ωB97X-D3(BJ) predicts that gaseous AsOI⁻ (doublet, anion of: iodooxoarsenic) has an As Hirshfeld charge of -0.05 e, an O Hirshfeld charge of -0.49 e, an I Hirshfeld charge of -0.46 e, a Hirshfeld spin population on the As atom of 0.69, a Hirshfeld spin population on the O atom of 0.26 and a Hirshfeld spin population on the I atom of 0.05.